Q: What does r2SCAN+rVV10 give for ZrSeI in Pmmn?
A: The calculated band gap with spin-orbit coupling is 0.00 eV.

Q: What does r2SCAN+rVV10 give for C₈H₁₀Cl₂O₂Ru in #2?
A: The electron density of states mass is 4.8 m_e, the effective density of conduction states at 300 K is 2.7e+20 per cm³, the distance to the next conduction band is 0.16 eV, the hole mass is 5.4 m_e, the hole density of states mass is 4.7 m_e and the effective density of valence states at 300 K is 2.5e+20 per cm³.

Q: What does r2SCAN give for Sr₂NiPd₃As₄ in #115?
A: The electrons per atom (filled shells, As 4p) is 3.9 and the band centre from the Fermi level (filled shells, As 4p) is -3.61 eV.

Q: What does r2SCAN give for La2YAu2Zn2Si4 in Immm?
A: The unscreened plasma energy of free electrons is 3.58 eV, the least unscreened plasma energy over polarisations is 3.07 eV, the lowest plasmon is 13.96 eV, the sunlight absorbed by an opaque piece is 49 %, the daylight through a 10 nm film is 27 % and the width of hyperbolic range is 0.00 eV.

Task: estimate the r2SCAN result for CeNbO4Cl in C2/m.
Answer: electrons per atom (filled shells, O 2p) 4.7, band centre from the valence band top (filled shells, O 2p) -2.15 eV, electrons per atom (filled shells, Cl 3p) 5.4 and band centre from the valence band top (filled shells, Cl 3p) -0.95 eV

Task: estimate the r2SCAN+rVV10 result for Cs₃Sc₂CrSe₆ in #12.
Answer: net moment 0.25 μB per atom

Task: estimate the r2SCAN result for YNiAg in #63.
Answer: shear modulus 33.2 GPa, Young's modulus 88.5 GPa, Poisson ratio 0.33, density 7.44 g/cm³, hydrostatic bulk modulus 87.1 GPa and universal anisotropy index 0.38

Q: What does r2SCAN+U give for LiCrSi2O6 in P21/c?
A: The bulk over shear modulus is 1.35, the longitudinal sound speed is 7.89 km/s, the transverse sound speed is 4.82 km/s, the mean sound speed is 5.32 km/s, the Debye temperature is 732 K and the minimum lattice thermal conductivity is 2.1 W/(m K).